Computed values

transition-state theory on rev-vdW-DF2//r²SCAN+rVV10 predicts that tris(dimethylamino)silane adsorbed on a full inhibitor layer of (dimethylamino)trimethylsilane (bound by SiMe3(NMe2) + H* → SiC3H9* + C2H7N; 2.8 per nm²) on a-SiO2 with an OH site density of 4.1 sites/nm² (1.45 nm² cell, gas at 10 Pa) (remark: not checked against measurements; one patch of a glass that a learned potential made; the slab has a lower form; with estimated vibrations) has a log10(equilibrium coverage) of the molecularly adsorbed species at 250 °C, as a fraction of sites and with reactions neglected of -9.8.
transition-state theory on HSE06-D3(BJ)//r²SCAN+rVV10 predicts that MoF6 adsorbed on a full inhibitor layer of butylphosphonic acid (bound by BuPO3H2 + OH* → PC4H10O3* + H2O; 5.4 per nm²), less one molecule per cell, on amorphous Al2O3 with 7.2 OH per nm² (1.11 nm² cell, gas at 10 Pa) (remark: not checked against measurements; one patch of a glass that a learned potential made; the reference layer relaxed to a lower form; the slab has a lower form; with estimated vibrations) has a log10(equilibrium coverage) of the molecularly adsorbed species at 400 °C, as a fraction of sites and with reactions neglected of -5.5.